Simulation summary

PdPbF$_{6}$ (space group No. 148) was studied in DFT-r2SCAN, where its c-axis lattice parameter equals 15.17 Å, its ρ equals 5.751 g/cm3 and its nearest-neighbor distance averaged over all atoms equals 1.986 Å.
Na$_{2}$MoBr$_{6}$ (space group No. 148) (-4.5% uniaxial strain parallel to [11-20]) was studied in r2SCAN+rVV10, where its c-axis lattice parameter equals 18.03 Å, its ρ equals 4.111 g/cm3, its nearest-neighbor distance averaged over all atoms equals 2.615 Å, its shortest Br–neighbor distance in the first coordination shell equals 2.539 Å, its longest Br–neighbour distance in the first coordination sphere equals 2.969 Å and its mean transverse normal strain equals 1.495 %.